Computed values

Formula, System, Theory, Remark, Result
La2Si2O7 in non-crystalline form, "reaction Si-O + H2 → Si-H + H-O of one molecule with one Si-O bond, TS, representative 1.63 Å bond, attacked Si with 4 O neighbours, leaving O with 1 Si + 2 La neighbours at 103° and 134° to the bond", r²SCAN+rVV10, a learned potential made the glass; other bonds change too; the highest of 2 saddles, imaginary wavenumber ν̃‡ with the spectator glass atoms fixed 320 1/cm; distance of the departing oxygen atom from the attacked silicon atom 1.72 Å; distance from the molecule-derived attacking H to the attacked Si site 2.12 Å; distance of the transferred hydrogen from the incoming molecule's attacking hydrogen 1.37 Å; O(leaving)–H(transferred) distance 1.02 Å
amorphous Si2N2O, "reaction Si-O + CH3OH → Si-OCH3 + H-O of one molecule with one Si-O bond, at one 1.63 Å bond picked for a low transition state and for a low product, with the attacked Si bonded to 3 O and 1 N, and the leaving O to 2 Si at an angle of 120° to the bond, at the transition state", r²SCAN+rVV10, a learned potential made the glass; the attacked bond doesn't fully break, "imaginary wavenumber ν̃‡ with the spectator glass atoms fixed 731 1/cm; distance of the departing oxygen atom from the attacked silicon atom 1.87 Å; Si···O separation of the attacked centre and the guest molecule's O 1.74 Å; O–H distance (O from the molecule, H the transferred atom) 1.14 Å; O(leaving)–H(transferred) distance 1.26 Å"
non-crystalline SiOCN with 11 atom % H (represented by Si40O40N18C10H14), "reaction Si-O + HCl → Si-Cl + H-O of one molecule with one Si-O bond, at the TS for cleavage of one typical Si–O bond (length 1.6 Å, Si–O–Si angle 142°, Si center bound to 4 O, departing O to 2 Si)", r²SCAN+rVV10, the glass is a bond-switching model; the attacked bond doesn't fully break, "imaginary wavenumber ν̃‡ with the spectator glass atoms fixed 212 1/cm; distance of the departing oxygen atom from the attacked silicon atom 1.79 Å; Si···Cl separation of the attacked centre and the guest molecule's Cl 2.30 Å; Cl–H distance (Cl from the molecule, H the transferred atom) 2.09 Å; O(leaving)–H(transferred) distance 1.01 Å"
Si22C22O33H66 supercell representing low-k OSG (SiCOH) with one terminal methyl per Si, "reaction Si-CH3 + CH3OH → Si-OCH3 + CH4 of one molecule with one Si-CH3 bond, transition state for one representative 1.84 Å Si–C bond, attacked Si coordinated by 3 O and 1 C, leaving C by 3 H and 1 Si at 110°, 111° and 112° to that bond", r²SCAN+rVV10, the glass is a bond-switching model, "imaginary wavenumber ν̃‡ with the spectator glass atoms fixed 1103 1/cm; distance of the departing carbon atom from the attacked silicon atom 2.17 Å; Si···O separation of the attacked centre and the guest molecule's O 1.77 Å; O–H distance (O from the molecule, H the transferred atom) 1.11 Å; C(leaving)–H(transferred) distance 1.51 Å"
organosilicate glass (SiCOH) with 25% of its bridges as Si-CH2-Si (Si32C16O48H32 model), "reaction Si-O + H2S → Si-SH + H-O of one molecule with one Si-O bond, at the activated complex for one 1.62 Å bond taken because it yields a low product, the attacked Si being bonded to 4 O and the leaving O to 2 Si at an angle of 131° to that bond", r²SCAN+rVV10, the glass is a bond-switching model, "imaginary wavenumber ν̃‡ with the spectator glass atoms fixed 243 1/cm; distance of the departing oxygen atom from the attacked silicon atom 1.78 Å; Si···S separation of the attacked centre and the guest molecule's S 2.51 Å; S–H distance (S from the molecule, H the transferred atom) 2.12 Å; O(leaving)–H(transferred) distance 1.03 Å"
La2O3 in non-crystalline form, "reaction La-O + H2 → La-H + H-O of one molecule with one La-O bond, at the saddle point of the reaction at a single typical 2.41 Å bond, target La 7-fold coordinated by O, leaving O 3-fold by La at 104° and 122° to the bond", r²SCAN+rVV10, a learned potential made the glass; other bonds change too; the attacked bond doesn't fully break; the product is barely a minimum, imaginary wavenumber ν̃‡ with the spectator glass atoms fixed 52 1/cm; distance of the departing oxygen atom from the attacked lanthanum atom 2.62 Å; distance from the molecule-derived attacking H to the attacked La site 2.66 Å; distance of the transferred hydrogen from the incoming molecule's attacking hydrogen 1.05 Å; O(leaving)–H(transferred) distance 1.18 Å